| Formula | Space group | Theory | Result |
|---|---|---|---|
| sodium tetratitanate | #12 | DFT (r2SCAN) | nearest neighbours (Ti–O) 1.70 Å; nearest neighbours (Na–O) 2.37 Å |
| SRO | #11 | DFT (r2SCAN) | nearest neighbours (Ru–O) 1.82 Å; nearest neighbours (Sr–O) 2.45 Å |
| CsCl-type lead sulfide | - | DFT (r2SCAN) | nearest neighbours (Pb–S) 3.15 Å |
| Er2(SeO3)3 | P-1 | DFT (r2SCAN) | nearest neighbours (Se–O) 1.66 Å; nearest neighbours (Er–O) 2.17 Å |
| Ba3V2S7 | #173 | r2SCAN+rVV10 | nearest neighbours (V–S) 2.13 Å; nearest neighbours (Ba–S) 3.08 Å |
| MgSiO3 | Pbca | DFT (r2SCAN) | nearest neighbours (Si–O) 1.59 Å; nearest neighbours (Mg–O) 1.99 Å |
| Ca2Sn3O8 | #186 | DFT (r2SCAN) | nearest neighbours (Sn–O) 2.05 Å; nearest neighbours (Ca–O) 2.20 Å |
| Ba2PdZrO6 | #225 | DFT (r2SCAN) | nearest neighbours (Pd–O) 2.01 Å; nearest neighbours (Zr–O) 2.08 Å; nearest neighbours (Ba–O) 2.90 Å |
| VSe2F5 | P-1 | r2SCAN+U+rVV10 | nearest neighbours (V–F) 1.75 Å; nearest neighbours (Se–Se) 2.40 Å |
| SrAu2GeSe2S2 | #5 | r2SCAN+rVV10 | nearest neighbours (Ge–S) 2.25 Å; nearest neighbours (Au–S) 2.33 Å; nearest neighbours (Ge–Se) 2.38 Å; nearest neighbours (Au–Se) 2.44 Å; nearest neighbours (Sr–S) 3.03 Å |
| Li14P2O3N6 | #147 | DFT (r2SCAN) | nearest neighbours (P–N) 1.62 Å; nearest neighbours (P–O) 1.75 Å; nearest neighbours (Li–N) 1.96 Å; nearest neighbours (Li–O) 1.99 Å |
| C6ON2S4F | #36 | r2SCAN+rVV10 | nearest neighbours (C–O) 1.24 Å; nearest neighbours (C–N) 1.32 Å; nearest neighbours (C–F) 1.35 Å; nearest neighbours (C–C) 1.38 Å; nearest neighbours (N–S) 1.61 Å; nearest neighbours (C–S) 1.72 Å |
| KNiP3O9 | R3 | r2SCAN+U | nearest neighbours (P–O) 1.49 Å; nearest neighbours (Ni–O) 2.06 Å; nearest neighbours (K–O) 2.75 Å |
| titanium diphosphide | #62 | DFT (r2SCAN) | nearest neighbours (P–P) 2.34 Å; nearest neighbours (Ti–P) 2.53 Å |
| Nb3AsTe3 | #176 | DFT (r2SCAN) | nearest neighbours (Nb–As) 2.67 Å; nearest neighbours (Nb–Te) 2.75 Å |
| Pt2Se3S | #164 | r2SCAN+rVV10 | nearest neighbours (Pt–S) 2.40 Å; nearest neighbours (Pt–Se) 2.50 Å |